| formula | symmetry | case | method | remark | result |
|---|---|---|---|---|---|
| VCrMnSe4 | Cm | at T = 600 K | r2SCAN | metallic, and in good metals electrons carry most of the heat; the lattice part leaves out scattering by electrons, so may be too high | lattice thermal conductivity along the a axis within a single 100 nm grain 1.3 W/m-K; intragrain lattice thermal conductivity along b for a grain size of 100 nm 1.7 W/m-K; c-axis κph within one 100 nm crystallite 1.1 W/m-K |
| InGeMoO6 | P42nm | - | r2SCAN+U and HSE06 | - | electronic contribution to the dielectric constant 5.12; ionic contribution to the dielectric constant 26.0; refractive index n 2.26; birefringence magnitude 0.113; electronic zero-frequency reflectivity R(0) 0.150; electronic polarizability 13.7 Å³ per formula unit |
| MnY2Se4 | Fd-3m | - | r2SCAN+rVV10 | - | vibrational free energy at 50 K 25 meV/atom; vibrational free energy at 100 K 21 meV/atom; vibrational free energy at 200 K -2 meV/atom; vibrational free energy at 298 K -36 meV/atom; vibrational free energy at 600 K -183 meV/atom; vibrational free energy at 1000 K -438 meV/atom |
| PbAgSm | P63mc | - | r2SCAN + spin-orbit coupling | The undoped crystal's own electrons and holes change the coefficient by 10 μV/K or more up to 10²⁰ per cm³ at 300 K, up to 10²⁰ at 600 K and up to 10²¹ at 900 K, and the second set's often at heavier doping and lower temperature too. Those values, of which some even have their sign reversed, hang on the overlap, and on giving electrons and holes the same relaxation time. r2SCAN can close a real gap. In the DFT code and without spin-orbit coupling, HSE06 gives these bands no gap | intrinsic carrier concentration at 300 K 2.9e+20 cm⁻³; intrinsic carrier concentration at 600 K 3.2e+20 cm⁻³; intrinsic carrier concentration at 900 K 3.9e+20 cm⁻³ |
| CuBaP2O7 | P-1 | - | r2SCAN | - | r.m.s. amplitude of vibration of barium parallel to the a axis at 298 K 0.095 angstrom; r.m.s. amplitude of vibration of barium parallel to the b axis at 298 K 0.101 angstrom; rms displacement of Ba along c at 298 K 0.088 angstrom; r.m.s. amplitude of vibration of copper parallel to the a axis at 298 K 0.071 angstrom; r.m.s. amplitude of vibration of copper parallel to the b axis at 298 K 0.107 angstrom; rms displacement of Cu along c at 298 K 0.081 angstrom |
| CsCl-type GaIr | Pm-3m | - | r2SCAN + spin-orbit coupling | The undoped crystal's own electrons and holes change the coefficient by 10 μV/K or more up to 10²¹ per cm³ at 300 K, up to 10²¹ at 600 K and up to 10²¹ at 900 K, and the second set's often at heavier doping and lower temperature too. Those values, of which some even have their sign reversed, hang on the overlap, and on giving electrons and holes the same relaxation time | undoped Seebeck coefficient at 300 K 0 uV/K; undoped Seebeck coefficient at 600 K -3 uV/K; undoped Seebeck coefficient at 900 K -7 uV/K |
| CuRb2Cl3 | Pnma | - | r2SCAN+rVV10 | - | r.m.s. amplitude of vibration of chlorine parallel to the a axis at 298 K 0.138 angstrom; r.m.s. amplitude of vibration of chlorine parallel to the b axis at 298 K 0.150 angstrom; rms displacement of Cl along c at 298 K 0.141 angstrom |
| Sn2P2Se6 | P21/c | - | r2SCAN+rVV10 | - | per-axis rms displacement of Sn atoms from equilibrium at 298 K 0.163 angstrom; per-axis rms displacement of P atoms from equilibrium at 298 K 0.106 angstrom; per-axis rms displacement of Se atoms from equilibrium at 298 K 0.124 angstrom |